DFT results

| crystal | symmetry | method | ΔEf [eV atom⁻¹] |
|---|---|---|---|
| rhombohedral Li4SmDy3S8 | R-3m | r2SCAN | -2.1 |